Calculated properties

| Crystal | Case | Theory | Remark | Expansion (+) or contraction (−) of the 1–2 cation layer spacing relative to bulk (numbering starts at the face the polarization points toward) [%] | Expansion (+) or contraction (−) of the 2–3 cation layer spacing relative to bulk (numbering starts at the face the polarization points toward) [%] |
|---|---|---|---|---|---|
| vacuum-separated ZrO2 (101) slab containing 3 cation planes and constructed from the non-centrosymmetric orthorhombic structure (space group Pca2_1) | polar axis [001], no adsorbates, faces labeled by the initial (as-cut) polarization direction | r2SCAN+rVV10 | this method missed its lab check; the film left that phase as it relaxed, and what it became depends on the search | -8.8 | -8.8 |